{"compound": "Pb₂SeTe", "space_group": "#12", "system": "P2/m-type order, 50% pairs of dissimilar atoms", "method": "GGA-PBEsol", "volume per atom [Å3/atom]": 30.6}
{"compound": "rock salt lead monoselenide", "space_group": "#225", "method": "GGA-PBE", "ρ [g/cm3]": 7.913, "average distance from each atom to its closest neighbor [Å]": 3.108, "lattice parameter a [Å]": 6.216, "average of the 6 shortest interatomic distances from the Se site [Å]": 3.108, "experiment": "density 8.1 g/cm³ (300 K), a = 6.117 Å (NaCl type, 300 K)"}
{"compound": "Ge2Si", "space_group": "P3m1", "system": "+1.5% uniaxial strain along [11-20]", "method": "PET-MAD-S 1.6 (machine-learned potential)", "strain energy [meV/atom]": 1.528, "uniaxial normal stress (compression negative) [GPa]": 1.564}
{"compound": "SnSi₃O₈", "space_group": "#10", "system": "-0.75% strain applied along the [001] axis", "method": "r²SCAN", "harmonic average of the effective mass of holes over crystal directions [m₀]": 1.320, "strain energy [meV/atom]": 0.468, "uniaxial normal stress (compression negative) [GPa]": -2.139}
{"compound": "Sr₃In₃Si₂TaO₁₄", "space_group": "#150", "method": "r²SCAN", "remark": "doubtful: the cell is unstable against strain in DFT", "compression modulus [GPa]": 96}
{"compound": "CSi₇", "space_group": "#6", "method": "r²SCAN", "vt (polycrystal) [km/s]": 5.540, "ΘD (elastic) [K]": 704.8}
{"compound": "WMo₃STe₇", "space_group": "#156", "method": "GGA-PBE", "remark": "doubtful: it includes the strain energy of another functional's geometry", "ΔEf [eV atom⁻¹]": -0.23}
{"compound": "BeCd₂HgSe₄", "space_group": "#6", "method": "PET-OMAD-S (machine-learned potential)", "ΔEf [eV atom⁻¹]": -0.50}